Calculated properties

| Formula | Symmetry | Theory | Result |
|---|---|---|---|
| cubic InMo₄S₈ | F-43m | r2SCAN meta-GGA | valence band effective density of states Nv at 300 K 8.7e+20 cm^-3; E(VB) − E(VB−1) in the spin channel of the valence-band maximum 0.02 eV; energy spacing ΔE between the α- and β-spin valence-band tops 0.05 eV |
| NaSr3MoO6 | C2/c | r2SCAN+U | valence band effective density of states Nv at 300 K 3.4e+20 cm^-3; E(VB) − E(VB−1) in the spin channel of the valence-band maximum 0.00 eV |
| triclinic Ag₂RhV₂Se₆ | P-1 | r2SCAN meta-GGA | valence band effective density of states Nv at 300 K 1.4e+19 cm^-3; E(VB) − E(VB−1) in the spin channel of the valence-band maximum 0.21 eV; energy spacing ΔE between the α- and β-spin valence-band tops 0.16 eV |
| triclinic NaV₄O₁₀ | P-1 | r2SCAN+U | valence band effective density of states Nv at 300 K 6.8e+20 cm^-3; E(VB) − E(VB−1) in the spin channel of the valence-band maximum 0.01 eV; energy spacing ΔE between the α- and β-spin valence-band tops 1.92 eV |
| monoclinic Cs₂LiMn(CN)₆ | C2/m | r2SCAN meta-GGA | valence band effective density of states Nv at 300 K 1.1e+20 cm^-3; E(VB) − E(VB−1) in the spin channel of the valence-band maximum 2.41 eV; energy spacing ΔE between the α- and β-spin valence-band tops 1.13 eV |
| Rb2KHg3F12 | P-1 | r2SCAN meta-GGA | valence band effective density of states Nv at 300 K 7.3e+20 cm^-3; E(VB) − E(VB−1) in the spin channel of the valence-band maximum 0.51 eV; energy spacing ΔE between the α- and β-spin valence-band tops 0.26 eV |